Computed values

ZnGe4S5 [I4/mmm, No. 139], at 4 GPa by DFT-PBEsol => change in cell volume -5.232 %
Co7Mo3W3 [R3m, No. 160], +3% uniaxial strain along [0001], other dimensions held by EAM (force field) => E_strain 10.59 meV atom⁻¹, uniaxial stress σ (positive in tension) 8.049 GPa